* Nb2Ru2SbAs (space group #6): r²SCAN shifted to the HSE06 gap refractive index in the long-wavelength limit 4.25, electronic part of the relative permittivity (εel) 18.1, optical constant n at 589 nm 5.64, birefringence Δn at long wavelengths 0.005, birefringence at 589 nm 0.044, threshold energy for direct absorption of 1 per micrometer 2.04 eV
* Sr2SnSe3 (space group #15): r²SCAN+rVV10 shifted to the HSE06 gap refractive index in the long-wavelength limit 2.71, electronic part of the relative permittivity (εel) 7.34, optical constant n at 589 nm 3.29, birefringence Δn at long wavelengths 0.242, birefringence at 589 nm 1.042, threshold energy for direct absorption of 1 per micrometer 2.24 eV
* Cs2CdSnTe4 (space group #121): r²SCAN+rVV10 shifted to the HSE06 gap refractive index in the long-wavelength limit 2.52, electronic part of the relative permittivity (εel) 6.36, optical constant n at 589 nm 2.89, birefringence Δn at long wavelengths 0.259, birefringence at 589 nm 0.337, threshold energy for direct absorption of 1 per micrometer 2.33 eV
* RbLiGa2Br8 (space group #148): r²SCAN+rVV10 shifted to the HSE06 gap refractive index in the long-wavelength limit 1.84, electronic part of the relative permittivity (εel) 3.40, optical constant n at 589 nm 1.88, birefringence Δn at long wavelengths 0.019, birefringence at 589 nm 0.021, Vd 30
* Rb3NaW2O8 (space group #164): r²SCAN shifted to the HSE06 gap refractive index in the long-wavelength limit 1.73, electronic part of the relative permittivity (εel) 2.98, optical constant n at 589 nm 1.75, birefringence Δn at long wavelengths 0.032, birefringence at 589 nm 0.034, Vd 43
* RbTlGa2Cl8 (space group #148): r²SCAN shifted to the HSE06 gap + spin-orbit coupling refractive index in the long-wavelength limit 1.73, electronic part of the relative permittivity (εel) 2.98, optical constant n at 589 nm 1.76, birefringence Δn at long wavelengths 0.020, birefringence at 589 nm 0.021, Vd 37
* YbMnF7 (space group P21): r²SCAN+U shifted to the HSE06 gap refractive index in the long-wavelength limit 1.57, electronic part of the relative permittivity (εel) 2.45, optical constant n at 589 nm 1.58, birefringence Δn at long wavelengths 0.026, birefringence at 589 nm 0.027, Vd 58
* RbSc(SeO4)2 (space group P-3): r²SCAN shifted to the HSE06 gap refractive index in the long-wavelength limit 1.66, electronic part of the relative permittivity (εel) 2.75, optical constant n at 589 nm 1.68, birefringence Δn at long wavelengths 0.011, birefringence at 589 nm 0.011, Vd 50
* Sr5P3H (space group #193): r²SCAN+rVV10 shifted to the HSE06 gap refractive index in the long-wavelength limit 2.70, electronic part of the relative permittivity (εel) 7.27, optical constant n at 589 nm 3.17, birefringence Δn at long wavelengths 0.016, birefringence at 589 nm 0.135, threshold energy for direct absorption of 1 per micrometer 1.88 eV
* CuMnIO6 (space group P42nm): r²SCAN shifted to the HSE06 gap refractive index in the long-wavelength limit 3.08, electronic part of the relative permittivity (εel) 9.46, optical constant n at 589 nm 3.98, birefringence Δn at long wavelengths 0.333, birefringence at 589 nm 0.409, threshold energy for direct absorption of 1 per micrometer 2.00 eV
* LaCrF7 (space group #14): r²SCAN+U shifted to the HSE06 gap refractive index in the long-wavelength limit 1.58, electronic part of the relative permittivity (εel) 2.49, optical constant n at 589 nm 1.60, birefringence Δn at long wavelengths 0.060, birefringence at 589 nm 0.070, Vd 31
* LiGeTaO5 (space group #14): r²SCAN shifted to the HSE06 gap refractive index in the long-wavelength limit 1.86, electronic part of the relative permittivity (εel) 3.45, optical constant n at 589 nm 1.89, birefringence Δn at long wavelengths 0.080, birefringence at 589 nm 0.088, Vd 37
* KNbOCl4 (space group #5): r²SCAN+rVV10 shifted to the HSE06 gap refractive index in the long-wavelength limit 1.94, electronic part of the relative permittivity (εel) 3.78, optical constant n at 589 nm 2.02, birefringence Δn at long wavelengths 0.103, birefringence at 589 nm 0.139, Vd 16
* Ba3SrMo4O16 (space group P1): r²SCAN shifted to the HSE06 gap refractive index in the long-wavelength limit 1.95, electronic part of the relative permittivity (εel) 3.80, optical constant n at 589 nm 1.99, birefringence Δn at long wavelengths 0.033, birefringence at 589 nm 0.036, Vd 33
* Ba4PbO5 (space group I4): r²SCAN shifted to the HSE06 gap refractive index in the long-wavelength limit 2.09, electronic part of the relative permittivity (εel) 4.36, optical constant n at 589 nm 2.17, birefringence Δn at long wavelengths 0.045, birefringence at 589 nm 0.055, Vd 19
* ReAlGe (space group #107): r²SCAN shifted to the HSE06 gap refractive index in the long-wavelength limit 4.21, electronic part of the relative permittivity (εel) 17.8, optical constant n at 589 nm 4.82, birefringence Δn at long wavelengths 0.186, birefringence at 589 nm 1.101, threshold energy for direct absorption of 1 per micrometer 1.15 eV